1. reaction SiH2SiH2* → 2 SiH2* on Si-terminated ZrSi2(021) (axes c < a < b): harmonic transition-state theory on r²SCAN+rVV10//rev-vdW-DF2 (remark: the same calculation in rev-vdW-DF2 missed its lab check on barriers; a much lower path may exist) log10 of the forward rate constant in s⁻¹ (200 °C) -5.6, log10 of the forward rate constant in s⁻¹ (300 °C) -2.3, log10 of the forward rate constant in s⁻¹ (400 °C) 0.0, log10 of the backward rate constant in s⁻¹ (300 °C, per site at unit coverages) -0.7
2. reaction Ru(C2H5)Cp(CO)2* → Ru(cyclo[CCHCHCHCH])(C2H5)(CO)2* + H* on Ru(0001) precovered with 10.1 O per nm², surface cell area 1.59 nm²: harmonic transition-state theory on optB88-vdW//rev-vdW-DF2 (remark: the same calculation in rev-vdW-DF2 missed its lab check on clean surfaces' barriers; may be too fast, as any rise to the separated fragments isn't counted) log10 of the forward rate constant in s⁻¹ (200 °C) 4.3
3. dissociation of Si(CH3)2(OC(CH3)(CHC(CH3)(O)))* into acac* and Si(CH3)2* on the Cu(111) surface, acac: acetylacetonate: harmonic transition-state theory on r²SCAN+rVV10//rev-vdW-DF2 (remark: the same calculation in rev-vdW-DF2 missed its lab check on barriers; no saddle was found on the path) log10 of the forward rate constant in s⁻¹ (200 °C) 7.3, log10 of the forward rate constant in s⁻¹ (300 °C) 8.6, log10 of the forward rate constant in s⁻¹ (400 °C) 9.5, log10 of the backward rate constant in s⁻¹ (300 °C, per site at unit coverages) 12.3
4. reaction MoH2Cp2* → MoH2(Cp)* + (Cp)* on Si-terminated tetragonal MoSi2(112) precovered with 6.1 Cl per nm², surface cell area 1.65 nm²: harmonic transition-state theory on r²SCAN+rVV10//rev-vdW-DF2 (remark: the same calculation in rev-vdW-DF2 missed its lab check on clean surfaces' barriers; the surface itself rearranges; includes a transfer of charge that depends on the cell, and is probably overstated; the layer rearranges into a higher form than its reference, and a lower one may exist; the search may have missed a lower arrangement of the layer; may include a further rebuilding of the surface; DFT didn't follow the whole path; may be too fast, as any rise to the separated fragments isn't counted) log10 of the forward rate constant in s⁻¹ (200 °C) -16.3, log10 of the forward rate constant in s⁻¹ (300 °C) -11.2, log10 of the forward rate constant in s⁻¹ (400 °C) -7.7
5. reaction Ir(C2H4)2(Cp)* + O* → Ir(cyclo[CCHCHCHCH])(C2H4)2* + OH* on Ir(111) precovered with 7.4 O per nm², surface cell area 1.61 nm²: harmonic transition-state theory on RPBE//rev-vdW-DF2 (remark: may be too fast, as any rise to the separated fragments isn't counted) log10 of the forward rate constant in s⁻¹ (200 °C, per site at unit coverages) 6.5, log10 of the forward rate constant in s⁻¹ (300 °C, per site at unit coverages) 7.8, log10 of the forward rate constant in s⁻¹ (400 °C, per site at unit coverages) 8.7
6. elementary step CH3CH(CH3)NH* + * → CH3CH(CH3)N* + H* on Ni2Al3(10-11) with Al termination: harmonic transition-state theory on rev-vdW-DF2 (remark: this method missed its lab check on barriers) log10 of the forward rate constant in s⁻¹ (200 °C) -1.1, log10 of the forward rate constant in s⁻¹ (300 °C) 1.4, log10 of the forward rate constant in s⁻¹ (400 °C) 3.2, log10 of the backward rate constant in s⁻¹ (300 °C, per site at unit coverages) -0.2
7. Al(CH3)2Cl* → Al(CH3)Cl* + CH3* over NiAl(110) terminated by Al and Ni, CH2CHCH2 precoverage 3.2 nm⁻², surface cell area 0.94 nm²: harmonic transition-state theory on RPBE//rev-vdW-DF2 (remark: the barrier may be too high, as the path starts above the reactants' lowest state; the saddle has no imaginary mode on a rigid slab; may be too fast, as any rise to the separated fragments isn't counted; the reactant is unbound in this method, so this means little) log10 of the forward rate constant in s⁻¹ (200 °C) 4.8, log10 of the forward rate constant in s⁻¹ (300 °C) 6.1, log10 of the forward rate constant in s⁻¹ (400 °C) 7.0
8. reaction Rh(C2H4)2(acac)* → Rh(CH3C(O)CHC(CH2)O)(C2H4)2* + H* on Rh(111) precovered with 1.3 acac per nm², 1.57 nm² cell, acac: acetylacetonate: harmonic transition-state theory on optB88-vdW//rev-vdW-DF2 (remark: the same calculation in rev-vdW-DF2 missed its lab check on clean surfaces' barriers; may be too fast, as any rise to the separated fragments isn't counted) log10 of the forward rate constant in s⁻¹ (200 °C) 7.4, log10 of the forward rate constant in s⁻¹ (300 °C) 8.4, log10 of the forward rate constant in s⁻¹ (400 °C) 9.1
9. reaction HiPr-amd* → iPr-amd* + H* on Al/Cu-terminated θ-CuAl2(101), HiPr-amd: N,N'-diisopropylacetamidine, iPr-amd: N,N'-diisopropylacetamidinate: harmonic transition-state theory on r²SCAN+rVV10//rev-vdW-DF2 (remark: the same calculation in rev-vdW-DF2 missed its lab check on barriers) log10 of the forward rate constant in s⁻¹ (200 °C) 4.5, log10 of the forward rate constant in s⁻¹ (300 °C) 6.0, log10 of the forward rate constant in s⁻¹ (400 °C) 7.0, log10 of the backward rate constant in s⁻¹ (300 °C, per site at unit coverages) 0.7, log10 of the reaction probability per collision from the gas (300 °C) 0.0
10. the reaction CH3OH* → CH3* + OH* on Mo(110) precovered with 4.5 N(CH3)2 per nm², 1.12 nm² cell: harmonic transition-state theory on optB88-vdW//rev-vdW-DF2 (remark: the same calculation in rev-vdW-DF2 missed its lab check on clean surfaces' barriers; the layer rearranges into a higher form than its reference, and a lower one may exist; only an estimate, as no saddle converged) log10 of the forward rate constant in s⁻¹ (200 °C) 5.8, log10 of the forward rate constant in s⁻¹ (300 °C) 7.1, log10 of the forward rate constant in s⁻¹ (400 °C) 8.0, log10 of the backward rate constant in s⁻¹ (300 °C, per site at unit coverages) -5.9, log10 of the reaction probability per collision from the gas (300 °C, if the layer doesn't block it) -5.6
11. the reaction Al(CH3)F2* → AlF2* + CH3* on Pt(111): harmonic transition-state theory on rev-vdW-DF2 (remark: this method missed its lab check on barriers; a bond is so stretched that an adsorbate may be little more than its pieces) log10 of the forward rate constant in s⁻¹ (200 °C) 12.0, log10 of the forward rate constant in s⁻¹ (300 °C) 12.1, log10 of the forward rate constant in s⁻¹ (400 °C) 12.2
12. reaction Ru(acac)(CO)2* → Ru(acac)(CO)* + CO* on Al/Ru-terminated RuAl(110), acac: acetylacetonate: harmonic transition-state theory on rev-vdW-DF2 (remark: this method missed its lab check on barriers) log10 of the forward rate constant in s⁻¹ (200 °C) 6.6, log10 of the forward rate constant in s⁻¹ (300 °C) 7.5, log10 of the forward rate constant in s⁻¹ (400 °C) 8.2, log10 of the backward rate constant in s⁻¹ (300 °C, per site at unit coverages) 4.7
13. reaction Al(N(CH3)2)2(CH3)* → Al(N(CH3)2)(CH3)* + N(CH3)2* on Al-terminated D023-ZrAl3(110): harmonic transition-state theory on r²SCAN+rVV10//rev-vdW-DF2 (remark: the same calculation in rev-vdW-DF2 missed its lab check on barriers) log10 of the forward rate constant in s⁻¹ (200 °C) 6.9, log10 of the forward rate constant in s⁻¹ (300 °C) 8.0, log10 of the forward rate constant in s⁻¹ (400 °C) 8.8, log10 of the backward rate constant in s⁻¹ (300 °C, per site at unit coverages) 3.4, log10 of the reaction probability per collision from the gas (300 °C) 0.0
14. Rh(CH2CHCH2)(CO)2* → Rh(CO)2* + CH2CHCH2* over RhAl(110) terminated by Al and Rh, CH3 precoverage 5.9 nm⁻², surface cell area 1.01 nm²: harmonic transition-state theory on RPBE//rev-vdW-DF2 (remark: the barrier may be too high, as the path starts above the reactants' lowest state; the layer rearranges into a higher form than its reference, and a lower one may exist; the saddle is mainly another motion than the bond's breaking; may be too fast, as any rise to the separated fragments isn't counted; the reactant is unbound in this method, so this means little) log10 of the forward rate constant in s⁻¹ (200 °C) -9.0, log10 of the forward rate constant in s⁻¹ (300 °C) -5.2, log10 of the forward rate constant in s⁻¹ (400 °C) -2.4
15. reaction Mo(N(CH3)2)4(NH2)* + H* → Mo(N(CH3)2)3(NH2)* + HN(CH3)2* on Mo/N-terminated β-Mo2N(001): harmonic transition-state theory on optB88-vdW//rev-vdW-DF2 (remark: the same calculation in rev-vdW-DF2 missed its lab check on barriers) log10 of the forward rate constant in s⁻¹ (200 °C, per site at unit coverages) 1.1, log10 of the forward rate constant in s⁻¹ (300 °C, per site at unit coverages) 3.2, log10 of the forward rate constant in s⁻¹ (400 °C, per site at unit coverages) 4.7, log10 of the backward rate constant in s⁻¹ (300 °C, per site at unit coverages) -5.2
16. the reaction CH3CH(CH3)O* → CH3C(CH3)O* + H* on Si/Ti-terminated C54-TiSi2(131) (axes a < b < c): harmonic transition-state theory on RPBE//rev-vdW-DF2 log10 of the forward rate constant in s⁻¹ (200 °C) 1.3, log10 of the forward rate constant in s⁻¹ (300 °C) 3.4, log10 of the forward rate constant in s⁻¹ (400 °C) 4.8, log10 of the backward rate constant in s⁻¹ (300 °C, per site at unit coverages) 10.1
17. reaction NiCp(NO)* → Ni(cyclo[CCHCHCHCH])(NO)* + H* on Si-terminated NiSi2(111) precovered with 15.6 Si per nm², surface cell area 1.15 nm²: harmonic transition-state theory on rev-vdW-DF2 (remark: this method missed its lab check on clean surfaces' barriers; the surface itself rearranges; may be too fast, as any rise to the separated fragments isn't counted) log10 of the forward rate constant in s⁻¹ (200 °C) -6.1, log10 of the forward rate constant in s⁻¹ (300 °C) -2.8, log10 of the forward rate constant in s⁻¹ (400 °C) -0.5, log10 of the reaction probability per collision from the gas (300 °C) -8.0
18. reaction Co(CH3C(O)CC(CH3)O)(acac)2* → Co(acac)2* + CH3C(O)CC(CH3)O* on Co/Si-terminated CoSi2(110), acac: acetylacetonate: harmonic transition-state theory on rev-vdW-DF2 (remark: this method missed its lab check on barriers; the barrier may be too low, as DFT didn't follow the whole path; the saddle is mainly another motion than the bond's breaking) log10 of the forward rate constant in s⁻¹ (200 °C) 10.9, log10 of the forward rate constant in s⁻¹ (300 °C) 11.2, log10 of the forward rate constant in s⁻¹ (400 °C) 11.4